{"compound": "W transport along the (10-12)/[1-210] symmetric tilt grain boundary in hexagonal close-packed Ru", "method": "RPBE", "remark": "the same calculation in r2SCAN missed its lab check", "activation energy for diffusion along [1-210] (including any defect formation energy) [eV]": 3.62, "activation energy for diffusion along [10-1-1] (including any defect formation energy) [eV]": 3.92, "activation energy difference relative to bulk diffusion, along the easiest direction [eV]": -1.28, "lowest grain-boundary diffusion activation energy relative to bulk, including the segregation energy [eV]": -1.46}